Calculated properties

Formula, Space group, System, Theory, Result
TiNiCl6, R3, "atomically thin sheet, 2 layers thick", rev-vdW-DF2, valence band maximum below the vacuum level 7.02 eV
Ga2CO(11-20), R3m, 6.6 Å thick layer, DFT-PBEsol, E_surf 1.28 J/m2